DFT results

According to r²SCAN, InWO4 (space group P-1) (no spin) has a calculated band gap of 0.00 eV.